crystal	system	theory	net spin magnetization summed over all Si sites [electrons]	net spin magnetization summed over all Zr sites [electrons]
Si (silicon)	Zr interstitial, charge +2, spin 1, about C3v symmetry	HSE	1.31	0.69